Computed values

Formula	Symmetry	Functional	Remark	Mixing energy relative to Pb₃Sn₂S₃Se₂ and Pb₃Sn₂S₃Te₂ in the R3m structure [meV per atom]
ordered Pb₃Sn₂S₃Te₁.₅Se₀.₅	Cm, monoclinic	r2SCAN meta-GGA	doubtful: it includes the strain energy of another functional's geometry	3.478